{"formula": "tetragonal Sc2Cu2Ga", "sg": "P4/mbm", "case": "+1.2% uniaxial deformation along [110]", "xc": "DFT-r2SCAN", "volume [Å³ per atom]": 17}